At the HSE06 on r²SCAN geometries level, an O atom (bonded to 1 Ga and 2 Zn at 1.83 to 1.93 Å) in InGaZnO4 with an amorphous structure (no defects, quench #6) (remark: such values missed their lab check; a learned potential made the glass) shows an electric quadrupole coupling constant C_Q of the O-17 nucleus of 2.85 MHz.
At the r2SCAN level, an O atom (bonded to 3 In and 1 Ga at 1.93 to 2.61 Å) in amorphous In-Ga-Zn oxide (In:Ga:Zn = 4:1:1) (defect-free, quenched sample 3) (remark: such values missed their lab check; a learned potential made the glass) shows an electric quadrupole coupling constant C_Q of the O-17 nucleus of 4.78 MHz and an EFG tensor asymmetry of 0.08.
At the r2SCAN level, an O atom (bonded to 1 In and 2 Ga; 2.82 Å from the defect) at interstitial H (charge -1; as H on metal; nearest metals Ga at 1.6 Å, Ga at 2.4 Å, Zn at 2.5 Å, Zn at 3.0 Å and In at 3.5 Å) in amorphous In-Ga-Zn oxide (In:Ga:Zn = 2:2:1) (remark: such values missed their lab check; a learned potential made the glass; usually not the lowest form at this charge; includes a lasting rearrangement of the glass) shows an electric quadrupole coupling constant C_Q of the O-17 nucleus of 5.66 MHz and an EFG tensor asymmetry of 0.26.
According to LAK on r²SCAN geometries, an O atom (bonded to 3 In and 1 Zn; to 3 In without the defect; 2.22 Å from the defect) at an O vacancy holding one H (charge +1; as H on metal; the missing O was bonded to 1 In and 3 Zn; nearest metals Zn at 2.0 Å, Zn at 2.1 Å, Zn at 2.4 Å, In at 2.5 Å and In at 3.0 Å) in amorphous multicomponent oxide with In, Ga and Zn cations in a mole ratio of 3:1:1 (remark: such values missed their lab check; a learned potential made the glass) has an electric quadrupole coupling constant C_Q of the O-17 nucleus of 2.55 MHz.